Simulation summary

At the r2SCAN level, Pb2MgCdO6 [R3] shows a cell volume per atom of 13.0 A^3/atom.